Simulation summary

| crystal | space group | case | method | Hf Bader charge (one atom, 4.4 Å from the defect center) [e] | O Bader charge (one atom, 4.7 Å from the defect center) [e] |
|---|---|---|---|---|---|
| monoclinic HfO2 | P21/c | Ca–N defect pair (Ca_Hf–N_O), charge state +3, at the O site coordinated by 3 Hf at 2.04–2.14 Å | r²SCAN | 2.63 | -1.32 |